First-principles data

hybrid DFT (HSE06) gives rhombohedral H$_6$RuSrZn [R3m, No. 160] a calculated bandgap energy of 3.6 eV.
hybrid DFT (HSE06) gives Nb2W [I4/mmm] a density of states N(E) averaged over approximately E$_F$ ± 0.2 eV of 0.821 states/eV per atom and a Fermi-surface average of v$_F$ of 6.295 10⁵ m/s.
hybrid DFT (HSE06) gives Ta8Si3C [P422] a ΔH$_f$ of -0.5 eV/atom.
DFT (r2SCAN) gives tetragonal Pd$_2$Si$_4$TiZr [P4mm, No. 99] a phonon-limited basal-plane resistivity at 300 K of 46.65 micro-ohm cm, a ρ$_{ph}$(300 K) along c of 85.19 micro-ohm cm, an electron-phonon coupling parameter of 0.501 and an average distance an electron travels between collisions at 300 K of 3.639 nm.
BEEF-vdW predicts that rhombohedral Al$_2$HfN$_2$ [R$\bar{3}$m, No. 166] has a density of states N(E) averaged over approximately E$_F$ ± 0.2 eV of 0.309 states/eV per atom.
DFT (r2SCAN) gives Mg2NiCu3 [R-3m] (on the lattice of Mg2IrCu3) a density of states N(E) averaged over approximately E$_F$ ± 0.2 eV of 0.316 states/eV per atom, a directionally averaged bare plasma frequency of 4.959 eV, an ω$_p$ (basal plane) of 5.596 eV, an unscreened plasma frequency along c of 3.338 eV, a direction-averaged ρλ of 14.21 10⁻¹⁶ Ω m² and a ρλ perpendicular to the c-axis of 11.53 10⁻¹⁶ Ω m².
DFT (r2SCAN) gives triclinic AgCdCuSSnTe$_3$ [P1, No. 1] a cell volume per atom of 29 Å³/atom.
DFT-PBEsol predicts that monoclinic Br$_2$HfI$_4$Tl$_2$ [C2/m, No. 12] has a direction-averaged hole mass m$_h$ (harmonic mean) of 0.855 m0.